crystal  system  theory  remark  net atomic charge on the attacked Hf (Bader) [e]  net Bader charge on the departing O [e]  net Bader charge on the reacting molecule's S [e]  Bader effective charge of the H atom that undergoes transfer [e]
non-crystalline HfO$_{2}$  reaction Hf-O + H2S → Hf-SH + H-O of one molecule with one Hf-O bond, at one 2.01 Å bond picked as typical, with the attacked Hf bonded to 5 O, and the leaving O to 3 Hf at angles of 104° and 137° to the bond, in the product  r²SCAN+rVV10  a learned potential made the glass; other bonds change too; the attacked bond doesn't fully break  2.52  -1.32  -0.54  0.63